With r2SCAN+rVV10, we obtain for trigonal La2O3(0001)/rhombohedral Bi2Te3(0001) a separation work of 0.29 J/m^2, a minimum interfacial distance of 3.24 Å and a potential step due to the interface dipole of -0.02 eV.
With r2SCAN+rVV10, we obtain for a Bi(0001) coating on N-terminated MoN(11−20) an ideal work of separation (W_sep) of 0.47 J/m^2, a work of adhesion (capped at twice the metal surface energy) of 0.47 J/m^2 and an interface spacing of 2.26 Å.
Calculations on orthorhombic LaRhO3(100)/cubic GaN(110) with r2SCAN+rVV10 yield a separation work of 2.71 J/m^2, a minimum interfacial distance of 1.82 Å and a potential step due to the interface dipole of -0.26 eV.
With r2SCAN+rVV10, we obtain for P4/mmm TiAlN2(001) [rock salt (100)] on P63/mmc Pr(0001) a separation work of 1.78 J/m^2, a minimum interfacial distance of 2.77 Å and a junction contact potential of -1.77 eV.